Simulation summary

When a H interstitial neighboring a substitutional Zn impurity at the Al site (H_{i}–Zn_{Al}) in wurtzite aluminium nitride [P6_3mc, No. 186] (charge +1, spin 1/2, about Cs symmetry, nucleus: Al with 4 N at 1.88 to 1.90 Å, 4.94 Å from the atom with the most spin, mean of 2 alike) is calculated with DD-PBE0 on HSE06 geometries, the ²⁷Al quadrupolar coupling constant is -1.87 MHz and the N↑ − N↓ in the atom's Voronoi cell is 0.004 electrons.
We ran DD-PBE0 on HSE06 geometries on Si on Al's site in θ-Al2O3 [C2/m] (charge 0, spin 1/2, on the Al site with 4 O at a mean 1.77 Å, about C1 symmetry, nucleus: Al with 4 O at 1.77 to 1.83 Å, 2.56 Å from the atom with the most spin) (remark: this charge is never the stable one) and found that its ²⁷Al quadrupolar coupling constant is 5.97 MHz and its N↑ − N↓ in the atom's Voronoi cell is 0.170 electrons.